Computed values

Q: What does r²SCAN with HSE06 band edges give for a N-on-O substitution (NO) in topaz-type Al2GeO4F2 (Wyckoff 4c, x = 0.25, y = 0.25, z = 0.96, in the chemical potential limit that most favors the defect) (remark: further charges may be stable)?
A: The formation energy with Fermi level in mid gap is 2.87 eV.

Q: What does r²SCAN with HSE06 band edges give for antisite S on the In sublattice (SIn) in roquesite (copper indium sulfide)?
A: The emission width at 300 K (electron capture at charge +1) is 0.23 eV.

Q: What does HSE06 hybrid DFT give for a random alloy of SrMo0.25Cr0.75O4 [I4_1/a]?
A: The gaps to the conduction edge at other points (near k = (0.35, 0.54, 0)) is 4.26 eV.

Q: What does HSE06 hybrid DFT give for the (001) face of ordered Ge0.3125Si0.6875 [Cm] (terminated by a half layer of Ge over Si, Si, Ge, Si, Si, Si, Si, Si and Si, from the bulk band edges)?
A: The electron affinity is 4.0 eV.

Q: What does r²SCAN+rVV10 with HSE06 band edges give for a Mg-on-As substitution (MgAs) in anorpiment (arsenic trisulfide) (2i site at (0.06, 0.14, 0.33), under the growth conditions most favorable for the defect)?
A: The formation energy with Fermi level in mid gap is 1.43 eV.

Task: estimate the r²SCAN with HSE06 band edges result for a N-on-O substitution (NO) in In2SnO5 [Cmcm] (on the 4c site with fractional coordinates (0, 0.75, 0.25)).
Answer: zero phonon line (hole capture at charge -1) 1.66 eV, relaxation energy (hole capture at charge -1) 0.64 eV, mean phonon energy (hole capture at charge -1) 47 meV, lower bound on the Huang Rhys factor (hole capture at charge -1) 13.6, classical barrier to nonradiative capture (hole capture at charge -1) 0.40 eV and emission peak if radiative (hole capture at charge -1) 1.02 eV

Task: estimate the HSE06 hybrid DFT result for a Sc-on-Hf substitution next to a Ta-on-Hf substitution (ScHf–TaHf) in hafnium oxide [Pca2_1] (remark: some electrons of Sc_Hf–Ta_Hf(-5) may be the host's own; Sc_Hf–Ta_Hf(-5) may not be converged).
Answer: net spin moment (charge -5) 1 μB

Q: What does r2SCAN meta-GGA give for the (110) face of filled skutterudite YFe4P12 (terminated by P over 2 P)?
A: The work function is 4.8 eV.

Task: estimate the r2SCAN meta-GGA result for the (100) face of PtCuIn4 [P4/mmm] (terminated by PtIn2 over CuIn2).
Answer: work function 4.4 eV

Q: What does r²SCAN+rVV10 with HSE06 band edges give for a Li-on-Mg substitution (LiMg) in Ag2MgSiTe4 [I-42m]?
A: The transition level above valence band (0/-1) is 0.07 eV and the transition level below conduction band (0/-1) is 1.35 eV.

Task: estimate the r2SCAN meta-GGA result for the (111) face of double perovskite NaBa2OsO6 (terminated by Ba over 3 O).
Answer: work function 3.7 eV

Task: estimate the r²SCAN with HSE06 band edges result for an Al-on-Ge substitution (AlGe) in indium germanate [Fd-3m] (in the growth environment that most promotes this defect).
Answer: formation energy with Fermi level at valence band top (charge +3) 1.42 eV, formation energy with Fermi level at valence band top (charge +2) 1.04 eV, formation energy with Fermi level at valence band top (charge +1) 0.97 eV, formation energy with Fermi level at valence band top (charge 0) 1.81 eV and formation energy with Fermi level at valence band top (charge -1) 2.76 eV

Task: estimate the r2SCAN meta-GGA result for a random alloy of Si0.933Ta0.067C [F-43m].
Answer: mixing energy 83.4 meV/atom, interaction parameter 2.681 eV per shared site, net spin moment 0.00 μB/atom, density 3.94 g/cm³ and volume above Vegard's law 0.4 %

Q: What does r²SCAN+rVV10 with HSE06 band edges give for a vacant In site (VIn) in chalcopyrite silver indium selenide [I-42d] (in the growth environment that most promotes this defect)?
A: The formation energy with Fermi level at valence band top (charge +3) is 2.54 eV, the formation energy with Fermi level at valence band top (charge +2) is 2.28 eV, the formation energy with Fermi level at valence band top (charge +1) is 2.39 eV, the formation energy with Fermi level at valence band top (charge -1) is 2.63 eV and the formation energy with Fermi level at valence band top (charge -3) is 4.37 eV.

Task: estimate the r²SCAN+U result for the (110) face of double perovskite Ba2MnMoO6 [Fm-3m] (terminated by 2 O over Ba2MnMoO2, from the bulk band edges).
Answer: ionization potential 5.0 eV

Task: estimate the HSE06 hybrid DFT result for the (100) face of Ba3As4 [Fdd2] (terminated by As over As and 3 Ba, from the bulk band edges).
Answer: ionization potential 3.4 eV